Computed values

| Formula | Functional | Remark | Result |
|---|---|---|---|
| single Nb adatom at a type-A step edge (square microfacet) of Ag(111) | transition-state theory on r2SCAN+rVV10 | this method missed its lab check on barriers; the adatom is metastable, as it's lower once it enters or rearranges the surface; the prefactor is assumed, and may be tenfold off; only a scale, as the barrier is under 3 kT | rate per path of descending the step by exchange (250 °C) 8.3e+10 s⁻¹; rate per path of descending the step by exchange (400 °C) 1.5e+11 s⁻¹ |
| a single Hf adatom at a close-packed step of Pt(100) | transition-state theory on r2SCAN+rVV10 | this method missed its lab check on barriers; the adatom is metastable, as it's lower once it enters or rearranges the surface; the program warned about an electronic state; the prefactor is assumed, and may be tenfold off | rate per path of descending the step by exchange (25 °C) 22000 s⁻¹; rate per path of descending the step by exchange (100 °C) 910000 s⁻¹; rate per path of descending the step by exchange (250 °C) 6.3e+07 s⁻¹; rate per path of descending the step by exchange (400 °C) 6.6e+08 s⁻¹ |
| a single Al adatom at a close-packed step of V(110) | transition-state theory on RPBE with PBEsol's prefactor | the same calculation in r2SCAN+rVV10 missed its lab check on barriers; the prefactor is assumed, and may be tenfold off | rate per path of descending the step by exchange (25 °C) 6.1e+09 s⁻¹; rate per path of descending the step by exchange (100 °C) 2.1e+10 s⁻¹; rate per path of descending the step by exchange (250 °C) 8.2e+10 s⁻¹ |
| Rh/Rh(111), single adatom at a B-type step with alternating Rh and In edge atoms | transition-state theory on PBEsol | the same calculation in r2SCAN+rVV10 missed its lab check on barriers; the adatom is metastable, as it's lower once it enters or rearranges the surface; the added element's arrangement is assumed; the prefactor is assumed, and may be tenfold off | rate per path of descending the step by exchange (25 °C) 1.4e+08 s⁻¹; rate per path of descending the step by exchange (100 °C) 9.7e+08 s⁻¹; rate per path of descending the step by exchange (250 °C) 8.8e+09 s⁻¹; rate per path of descending the step by exchange (400 °C) 3e+10 s⁻¹ |